r2SCAN ΔSCF on r2SCAN+rVV10 geometries gives a C atom (bonded to 3 H and C; 3.4 Å above the adsorbate-free surface's top heavy atom) of intact adsorbed AlEt3 on clean Co(0001) (coverage 1.19 × 10¹⁴ cm⁻²) (remark: its lab check passed, but had no case like this; partly dissociated, with a bond stretched by over 18%; at best metastable, as a reacted form is lower) a C 1s core-level binding energy (CLBE, Fermi-level reference, aligned to one measured peak) of 284.50 eV.

r2SCAN ΔSCF on r2SCAN+rVV10 geometries predicts that a C atom (in C3H9O4Si; bonded to 2 H, O and C) of the adsorbed product of the step O-SiHMe(OEt)* + O3 → O-SiH(OEt)(OOOMe)* (earlier: SiHMe(OEt)2 binds at O-H and loses OEt as EtOH) on α-cristobalite SiO₂(101) surface with 4.9 single silanol groups per nm² (coverage 0.61 × 10¹⁴ cm⁻²) (remark: its lab check passed, but had no case like this; the product may have lower forms) has a C 1s binding energy (referenced to the vacuum level of the adsorbate-free surface, calibrated to one measured line) of 292.33 eV.

PBEsol ΔSCF on r2SCAN+rVV10 geometries gives a C atom (bonded to 3 H and C; C-C 1.53 Å) of intact adsorbed tBuNH2 on Ir(111)-(2×2) with 0.25 ML of O in fcc sites (coverage 0.98 × 10¹⁴ cm⁻²) (remark: its lab check passed, but had no case like this; the hole is probably overscreened in this small cell) a C 1s core-level binding energy (CLBE, Fermi-level reference, aligned to one measured peak) of 285.03 eV.

PBEsol ΔSCF on r2SCAN+rVV10 geometries predicts that a C atom (bonded to H and 2 O) of intact adsorbed HCOOH on bare, unpassivated (110) InP (coverage 0.68 × 10¹⁴ cm⁻²) (remark: its lab check passed, but had no case like this; less sure, as electrons probably drifted into a level that the hole pulls down) has a C 1s binding energy (referenced to the vacuum level of the adsorbate-free surface, calibrated to one measured line) of 293.24 eV.

r2SCAN ΔSCF on r2SCAN+rVV10 geometries gives a C atom (in C11H10Co2O5; bonded to O and Co, and to 3 Mo of the surface; one of 4 alike) of the adsorbed product of the step CCTBA → CO* + C11H10Co2O5* (CCTBA dissociates at its Co-C bond) on bare Mo(110) (coverage 0.89 per nm²) (remark: its lab check passed, but had no case like this; the product may have lower forms) a C 1s core-level binding energy (CLBE, Fermi-level reference, aligned to one measured peak) of 284.65 eV.

PBEsol ΔSCF on r2SCAN+rVV10 geometries gives a C atom (bonded to 3 H and C; C-C 1.51 Å; one of 6 alike) of intact adsorbed Ti(OiPr)4 on clean Cu(111) (coverage 0.67 × 10¹⁴ cm⁻²) (remark: its lab check passed, but had no case like this; the hole is probably overscreened in this small cell) a C 1s core-level binding energy (CLBE, Fermi-level reference, aligned to one measured peak) of 285.16 eV.

r2SCAN ΔSCF on r2SCAN+rVV10 geometries predicts that a C atom (bonded to H, O and 2 C; one of 4 alike) of intact adsorbed Ti(OiPr)4 on hydroxylated (-111) surface of monoclinic HfO₂ with 2.3 terminal and 2.3 bridging OH groups per nm² (coverage 0.57 × 10¹⁴ cm⁻²) (remark: its lab check passed, but had no case like this) has a C 1s binding energy (referenced to the vacuum level of the adsorbate-free surface, calibrated to one measured line) of 291.20 eV.

r2SCAN ΔSCF on r2SCAN+rVV10 geometries predicts that a C atom (bonded to 3 H and C; C-C 1.53 Å; one of 3 alike) of intact adsorbed W(NtBu)2(NMe2)2 on clean β-Si₃N₄(0001) surface (coverage 0.67 × 10¹⁴ cm⁻²) (remark: its lab check passed, but had no case like this; the surface is metastable, as it has a lower form; partly dissociated, with a bond stretched by over 18%) has a C 1s binding energy (referenced to the vacuum level of the adsorbate-free surface, calibrated to one measured line) of 290.06 eV.

HSE06 ΔSCF on r2SCAN+rVV10 geometries predicts that a C atom (bonded to H and 2 C, and to N of the surface) of intact adsorbed RuCp2 on bare, unpassivated (10-10) GaN (coverage 1.01 × 10¹⁴ cm⁻²) (remark: its lab check passed, but had no case like this; partly dissociated, with a bond stretched by over 18%) has a C 1s binding energy (referenced to the vacuum level of the adsorbate-free surface, calibrated to one measured line) of 290.62 eV.

RPBE ΔSCF on r2SCAN+rVV10 geometries gives a C atom (bonded to N and 2 C, and to Pt of the surface) of intact adsorbed aniline on clean Pt(111) (coverage 0.94 × 10¹⁴ cm⁻²) (remark: its lab check passed, but had no case like this) a C 1s core-level binding energy (CLBE, Fermi-level reference, aligned to one measured peak) of 285.47 eV.

PBEsol ΔSCF on r2SCAN+rVV10 geometries gives a C atom (in C7H11NZr; bonded to 3 H and N; one of 2 alike) of the adsorbed product of the step O-H* + O-Zr(C5H5)(NMe2)2* → (O)2Zr(C5H5)(NMe2)* + HNMe2 (earlier: ZrCp(NMe2)3 binds at O-H and loses NMe2 as HNMe2) on hydroxylated α-Al₂O₃(0001) slab carrying 15.3 bridging OH groups per square nanometer of surface (coverage 0.73 × 10¹⁴ cm⁻²) (remark: its lab check passed, but had no case like this; the product may have lower forms) a C 1s binding energy (referenced to the vacuum level of the adsorbate-free surface, calibrated to one measured line) of 289.42 eV.

RPBE ΔSCF on r2SCAN+rVV10 geometries gives a C atom (bonded to 2 H, C and Al, and to W of the surface; C-C 1.52 Å, C-Al 2.16 Å, C-surface W 2.44 Å) of intact adsorbed AlEt3 on clean W(110) (coverage 0.88 × 10¹⁴ cm⁻²) (remark: its lab check passed, but had no case like this; at best metastable, as a reacted form is lower) a C 1s core-level binding energy (CLBE, Fermi-level reference, aligned to one measured peak) of 284.22 eV.